Computed values

Formula; Space group; Method; Magnetic moment per atom [μB per atom]
InAlO3; P6_3/mmc; DFT-r2SCAN; 0.00
HgMoO4; C2/c; DFT-r2SCAN; 0.00
Sr3SbBr3; Pm-3m; DFT-r2SCAN; 0.00
CrMnB3; Cmcm; DFT-PBEsol; 0.26
KAu4Sn6; Fddd; DFT-r2SCAN; 0.00
K2NaGaP2; Ibam; DFT-r2SCAN; 0.00
NaCu(SO4)F; C2/c; r2SCAN+U; 0.00
Li2Cr4Si4O13; P-1; r2SCAN+U; 0.00
TiCoRuGa; F-43m; DFT-r2SCAN; 0.00
BiInTe; P2_1/m; r2SCAN+rVV10; 0.00
CdInSbTe; Pmn2_1; r2SCAN+rVV10; 0.00
FePd7; I4/mmm; DFT-r2SCAN; 0.72